Computed values

the second transition state in the aqueous cleavage of the Ge-Ge bond of GeH(OH)2-GeH3 (a cluster model of germanium) by NH2O⁻, 3 further explicit waters, etchant at 1 mol/L, associative path; at this point: Ge-Ge breaks by B3LYP-D4/C-PCM → distance between the central Ge and the leaving Ge 3.197 Å, imaginary-mode frequency ν$_i$ (magnitude) 96 1/cm
transition state in the aqueous cleavage of the Ge-Ge bond of GeH2(GeH3)-GeH3 (a cluster model of germanium) by water, 1 further explicit water, in pure water, direct path with no adduct; at this point: Ge-O forms, Ge-Ge breaks and H transfer by B3LYP-D4/C-PCM → distance between the central Ge and the leaving Ge 3.020 Å, imaginary-mode frequency ν$_i$ (magnitude) 160 1/cm, length of the forming Ge–O bond 2.022 Å, bond angle between the attacking and departing groups 77 °
first transition state in the aqueous oxidation of the Ge-Ge bond of Ge(OH)3-GeH3 (a cluster model of germanium) by H2O2 with HF, 3 further explicit waters, etchant at 1 mol/L, its parts already together, multistep oxidation; at this point: Ge-O forms, Ge-Ge breaks and 2 H transfers by B3LYP-D4/C-PCM → distance between the central Ge and the leaving Ge 2.937 Å, imaginary-mode frequency ν$_i$ (magnitude) 54 1/cm